First-principles data

When a freestanding (111)-oriented HfO₂ thin film 5 cation layers thick, cut from the ferroelectric orthorhombic Pca2_1 phase (1 by 2 cell, polar axis c, positive face gains 3 F⁻ and negative face has as many O swapped out for F per 90 Å² cell) is calculated with r2SCAN on r2SCAN+rVV10 geometries (remark: not checked against measurements; includes the effect of the field from its faces' net charge), the slab excess energy over the bulk crystal and isolated HF and H₂O at 0 K, divided by the combined area of both faces is 0.709 J/m^2, the relative energy ΔE with the bulk m-phase (P21/c) and isolated HF and H₂O at 0 K as reference states is 260.3 meV per cation and the energy of reaction of HF with the clean slab to give surface charges and H₂O, per charge pair (negative if downhill) is -2.965 eV. We ran one-shot HSE06 on r2SCAN+rVV10 orbitals and geometries on a freestanding (101)-oriented Hf₀.₅Zr₀.₅O₂ thin film 8 cation layers thick, cut from the ferroelectric orthorhombic Pca2_1 phase (polar axis ∥ c, alternating Hf/Zr planes, relaxed in-plane cell, as-cut areas, clean, +/− faces from as-cut P) (remark: not checked against measurements; the film left that phase as it relaxed, and what it became depends on the search) and found that its slab energy in excess of the bulk crystal divided by the total area of both surfaces is 1.051 J/m^2 and its energy above the bulk monoclinic (P21/c) polymorph is 367.8 meV per cation. When a free-standing (-101) film of 3 cation layers cut from monoclinic (P21/c) ZrO2 (bare) is calculated with HSE06 on r2SCAN+rVV10 geometries (remark: not checked against measurements; the film left that phase as it relaxed, and what it became depends on the search), the slab energy in excess of the bulk crystal divided by the total area of both surfaces is 1.173 J/m^2, the energy above the bulk monoclinic (P21/c) polymorph is 863.7 meV per cation and the absolute electrostatic potential energy difference between the vacuum regions on either side of the slab is 0.00 eV.